Calculated properties

formula & symmetry & case & functional & calculated E$_g$^dir [eV] \\
\hline
As$_2$Ga$_3$InPSb & P1 & - & r²SCAN & 0.526 \\
F$_3$Rn & P2$_1$/c & - & HISS+SOC & 3.671 \\
Hf2GeSiO8 & I-4 & - & PBEsol & 4.653 \\
C14H10N2 & P21/c & at 0.5 GPa & B3PW91 & 3.804 \\
MgO$_3$Sn & P4mm & - & PBEsol & 1.360 \\
C$_5$H$_6$N$_2$O$_5$ & P$\bar{1}$ & - & DD-RSH-CAM & 5.482 \\
zinc-blende GeSi & - & +2% uniaxial strain along [001], other dimensions held & OFR2 & 1.678 \\
BrCl$_3$GaNa & Cm & -1.2% uniaxial strain along [010] & HSE06 & 5.357 \\